We ran DFT (r2SCAN) on Cu substituting for Al at the Σ3 (112)[1-10] symmetric tilt grain boundary in L12 Al3Sc (boundary loaded with 0.61 solute atoms per nm²) (remark: the solute's site lies off the boundary plane) and found that its minimum Cu-Al distance is 2.57 Å, its minimum Cu-Sc distance is 2.79 Å, its Bader-analysis charge state of the copper solute (negative = electrons gained) is -1.19 e and its change in grain boundary normal expansion with respect to the clean boundary is -0.03 Å.